Relaxed structures from a DFT study of these cases:
- HfCl4 adsorbed on a full inhibitor layer of phenylphosphonic acid (bound by PhPO3H2 + OH* → PC6H5O3* + H* + H2O; 3.3 per nm²) on amorphous HfO2 with 6.7 OH per nm²
- the reaction [C6H6O3P]* + HfCl4 → Cl* + [C6H6O3P]HfCl3* at a full inhibitor layer of phenylphosphonic acid (bound by PhPO3H2 + OH* → PC6H5O3* + H* + H2O; 3.3 per nm²) on amorphous HfO2 with 6.7 OH per nm²
- the reaction O-H* + HfCl4 → O-HfCl3* + HCl at a full inhibitor layer of phenylphosphonic acid (bound by PhPO3H2 + OH* → PC6H5O3* + H* + H2O; 3.3 per nm²) on amorphous HfO2 with 6.7 OH per nm²
- HfCl4 adsorbed on a full inhibitor layer of phenylphosphonic acid (bound by PhPO3H2 + OH* → PC6H5O3* + H* + H2O; 3.3 per nm²), less one molecule per cell, on amorphous HfO2 with 6.7 OH per nm²
- the reaction [C6H5O3P]H* + HfCl4 → [C6H5O3P]HfCl3* + HCl at a full inhibitor layer of phenylphosphonic acid (bound by PhPO3H2 + OH* → PC6H5O3* + H* + H2O; 3.3 per nm²), less one molecule per cell, on amorphous HfO2 with 6.7 OH per nm²
- the reaction HfCl4 → HfCl3* + Cl* at a full inhibitor layer of phenylphosphonic acid (bound by PhPO3H2 + OH* → PC6H5O3* + H* + H2O; 3.3 per nm²), less one molecule per cell, on amorphous HfO2 with 6.7 OH per nm²
- the reaction O-H* + HfCl4 → O-HfCl3* + HCl at a full inhibitor layer of phenylphosphonic acid (bound by PhPO3H2 + OH* → PC6H5O3* + H* + H2O; 3.3 per nm²), less one molecule per cell, on amorphous HfO2 with 6.7 OH per nm²

They can include metastable forms and reference structures, such as a clean host or a free molecule. Learned potentials proposed many of the starting structures, and made any amorphous part.

A slab (C18Cl4H29Hf29O69P3), relaxed in r2SCAN+rVV10 with the first 49 atoms held:
152
Lattice="11.0452 0 0 -0.3012 10.8186 0 0 0 30" pbc="T T F"
H 3.936 6.808 6
O 4.147 7.473 6.655
H 0.503 1.544 7.021
H 2.618 3.776 7.005
O 1.034 0.885 7.479
O 1.971 3.436 7.627
H 6.892 8.544 7.691
O 1.544 9.102 7.87
O 9.528 8.735 8.066
Hf 3.057 7.979 8.209
H 4.377 10.627 8.22
O 2.018 6.307 8.3
O 4.565 9.685 8.312
O 6.901 8.257 8.61
Hf -0.088 9.996 8.559
O 10.165 4.413 8.75
Hf 2.333 1.742 8.914
O 4.261 1.958 8.916
Hf 1.026 4.792 8.981
H 6.879 6.044 8.958
O 9.872 0.572 9.287
O 6.962 5.309 9.578
O 7.571 2.533 9.751
Hf 8.725 8.243 9.782
O 1.72 0.124 9.932
Hf 5.617 9.168 10.042
O 1.548 3.061 10.13
Hf 8.717 4.309 10.109
O 3.958 7.954 10.117
Hf 5.618 2.347 10.356
O 9.403 6.454 10.389
O 10.53 9.066 10.431
O 5.564 0.263 10.567
Hf 8.797 1.012 10.78
O 7.66 9.826 10.836
O 0.983 5.385 10.872
O 5.046 4.194 10.951
O 6.887 7.56 10.973
O 9.74 2.813 11.216
Hf 6.206 5.764 11.69
O 1.466 8.172 11.661
Hf 0.733 10.249 11.7
Hf -0.152 6.857 11.828
Hf 0.517 3.438 11.92
O 7.726 4.499 11.956
O 4.279 2.079 12.061
O 6.846 1.814 12.203
Hf 3.387 7.977 12.179
O 5.192 9.052 12.168
O 10.032 0.145 12.231
O 1.027 1.471 12.33
O 4.136 6.131 12.354
O 2.862 10.21 12.529
O 10.292 5.046 12.638
Hf 5.257 0.331 12.655
Hf 3.998 3.934 12.812
O 9.379 8.08 12.756
Hf 7.34 8.758 12.769
O 2.054 3.99 13.233
O 6.679 6.95 13.43
Hf 7.504 3.184 13.537
O 5.775 4.35 13.56
O 6.713 10.513 13.611
O 0.506 9.824 13.761
Hf 10.83 1.058 13.969
O 0.424 6.83 13.967
O 8.91 1.777 14.08
O -0.001 3.151 14.158
O 2.971 8.165 14.25
O 4.498 0.275 14.597
O 8.17 4.865 14.568
Hf 2.397 10.215 14.571
Hf 10.148 5.049 14.668
Hf 10.041 8.551 14.672
H 5.704 4.996 14.781
O 1.757 1.168 14.93
O 3.879 2.875 14.856
O 7.931 8.715 14.851
O 6.637 2.088 15.055
Hf 1.866 3.217 15.248
O 3.169 5.28 15.204
Hf 7.998 0.393 15.307
Hf 7.432 6.696 15.288
Hf 1.973 6.855 15.345
O 9.639 10.494 15.273
O 9.439 6.79 15.574
O 5.785 5.509 15.708
Hf 4.983 1.679 16.018
O 0.783 5.099 16.006
O 0.587 8.259 16.123
O 6.388 0.097 16.639
O 0.304 2.335 16.633
O 9.547 4.056 16.582
O 2.711 9.761 16.635
O 8.876 1.618 16.857
H 0.39 4.928 16.875
Hf 4.251 5.063 16.918
H 0.614 8.719 16.97
H 0.034 10.708 17.01
P 9.945 2.687 17.147
O 2.73 3.663 17.24
O 3.015 6.788 17.229
O 6.98 7.418 17.188
O 5.388 3.296 17.353
H 6.328 3.501 17.439
O 3.627 1.127 17.626
H 6.224 10.713 17.576
H 2.879 2.863 17.771
H 9.29 6.674 17.841
H 3.212 7.512 17.834
P 2.829 10.531 17.954
H 8.97 10.094 18.096
C 0.04 10.431 18.055
O 5.414 5.885 18.446
P 6.489 6.977 18.564
C 9.885 10.103 18.676
C 1.232 10.431 18.782
C 10.057 2.786 18.94
C 9.189 6.483 18.901
O 3.792 9.829 18.918
H 1.133 2.5 18.983
H 7.945 3.073 19.237
H 0.259 6.279 19.205
O 5.882 8.159 19.326
C 7.925 6.47 19.498
C 0.242 2.628 19.581
Cl 7.018 0.4 19.682
C 8.909 2.943 19.715
C 10.324 6.272 19.673
C 9.844 9.806 20.031
C 1.171 10.194 20.161
H 8.908 9.532 20.505
Hf 5.152 9.659 20.46
H 2.133 8.331 20.641
C -0.035 9.888 20.779
H 2.059 10.317 20.765
C 7.814 6.236 20.872
C 0.319 2.59 20.967
C 10.21 6.072 21.042
Cl 3.138 7.604 21.044
C 8.98 2.888 21.099
H 6.841 6.231 21.346
H 1.279 2.444 21.449
H 0.053 5.918 21.645
C 8.954 6.051 21.639
C 10.206 2.702 21.727
H 8.074 2.978 21.686
Cl 4.237 0.425 21.804
H -0.059 9.714 21.849
Cl 6.211 8.759 22.393
H 8.861 5.886 22.705
H 10.258 2.647 22.808

A slab (C18Cl3H28Hf29O69P3), relaxed in r2SCAN+rVV10 with the first 49 atoms held:
150
Lattice="11.0452 0 0 -0.3012 10.8186 0 0 0 30" pbc="T T F"
H 3.936 6.808 6
O 4.147 7.473 6.655
H 0.503 1.544 7.021
H 2.618 3.776 7.005
O 1.034 0.885 7.479
O 1.971 3.436 7.627
H 6.892 8.544 7.691
O 1.544 9.102 7.87
O 9.528 8.735 8.066
Hf 3.057 7.979 8.209
H 4.377 10.627 8.22
O 2.018 6.307 8.3
O 4.565 9.685 8.312
O 6.901 8.257 8.61
Hf -0.088 9.996 8.559
O 10.165 4.413 8.75
Hf 2.333 1.742 8.914
O 4.261 1.958 8.916
Hf 1.026 4.792 8.981
H 6.879 6.044 8.958
O 9.872 0.572 9.287
O 6.962 5.309 9.578
O 7.571 2.533 9.751
Hf 8.725 8.243 9.782
O 1.72 0.124 9.932
Hf 5.617 9.168 10.042
O 1.548 3.061 10.13
Hf 8.717 4.309 10.109
O 3.958 7.954 10.117
Hf 5.618 2.347 10.356
O 9.403 6.454 10.389
O 10.53 9.066 10.431
O 5.564 0.263 10.567
Hf 8.797 1.012 10.78
O 7.66 9.826 10.836
O 0.983 5.385 10.872
O 5.046 4.194 10.951
O 6.887 7.56 10.973
O 9.74 2.813 11.216
Hf 6.206 5.764 11.69
O 1.466 8.172 11.661
Hf 0.733 10.249 11.7
Hf -0.152 6.857 11.828
Hf 0.517 3.438 11.92
O 7.726 4.499 11.956
O 4.279 2.079 12.061
O 6.846 1.814 12.203
Hf 3.387 7.977 12.179
O 5.192 9.052 12.168
O 10.031 0.149 12.233
O 1.028 1.471 12.33
O 4.14 6.131 12.353
O 2.868 10.215 12.503
O 10.292 5.05 12.639
Hf 5.276 0.335 12.652
Hf 4 3.936 12.808
O 9.377 8.079 12.762
Hf 7.343 8.751 12.772
O 2.058 3.992 13.232
O 6.681 6.947 13.435
Hf 7.503 3.187 13.541
O 5.774 4.351 13.562
O 6.723 10.51 13.611
O 0.502 9.825 13.763
Hf 10.828 1.059 13.973
O 0.416 6.837 13.981
O 8.908 1.78 14.087
O -0.002 3.155 14.152
O 2.949 8.165 14.231
Hf 2.402 10.24 14.521
O 4.516 0.282 14.594
O 8.165 4.859 14.578
Hf 10.145 5.055 14.667
Hf 10.034 8.549 14.688
H 5.696 4.996 14.793
O 1.765 1.182 14.918
O 3.884 2.894 14.864
O 7.923 8.714 14.863
O 6.631 2.083 15.051
Hf 1.863 3.231 15.244
O 3.147 5.295 15.228
Hf 8 0.391 15.31
Hf 7.424 6.695 15.301
O 9.64 10.497 15.28
Hf 1.961 6.887 15.376
O 9.422 6.781 15.576
O 5.775 5.504 15.72
Hf 4.978 1.689 16.019
O 0.774 5.103 16.009
O 0.521 8.221 16.171
O 2.688 9.669 16.522
O 0.298 2.331 16.617
O 9.548 4.055 16.598
O 6.416 0.133 16.691
O 8.873 1.616 16.86
H 0.37 4.93 16.872
Hf 4.239 5.064 16.931
H 0.54 8.705 17.006
P 9.945 2.682 17.149
H 0.39 0.094 17.155
O 2.728 3.643 17.243
O 7 7.402 17.223
O 3.005 6.78 17.259
O 5.368 3.285 17.38
H 6.305 3.481 17.502
O 3.616 1.005 17.579
H 6.324 10.807 17.625
H 2.842 2.865 17.809
H 9.265 6.399 17.877
H 3.213 7.494 17.872
P 2.854 10.392 17.857
C 0.11 10.438 18.128
H 9.027 10.291 18.239
O 5.396 5.906 18.458
P 6.497 6.97 18.598
O 3.893 9.612 18.689
C 9.962 10.089 18.744
C 1.328 10.189 18.767
C 10.067 2.745 18.942
C 9.161 6.293 18.949
H 1.126 2.341 18.98
H 7.966 3.115 19.246
H 0.214 5.957 19.263
O 5.944 8.153 19.399
C 0.241 2.511 19.579
C 7.909 6.429 19.551
C 8.925 2.938 19.72
C 10.284 6.054 19.731
Cl 7.283 0.224 19.89
C 9.965 9.518 20.009
C 1.32 9.616 20.043
Hf 5.073 9.742 20.297
H 9.032 9.238 20.481
H 2.241 9.409 20.568
C 0.124 9.298 20.664
C 7.794 6.328 20.943
C 0.317 2.441 20.964
Cl 4.154 0.851 21.055
C 8.996 2.867 21.103
C 10.169 5.963 21.11
H 1.268 2.232 21.44
H 6.829 6.459 21.419
C 10.212 2.609 21.726
H 8.097 2.997 21.693
H 0.004 5.783 21.716
C 8.923 6.099 21.715
H 0.136 8.855 21.651
Cl 4.723 8.496 22.268
H 10.262 2.538 22.807
H 8.831 6.024 22.792
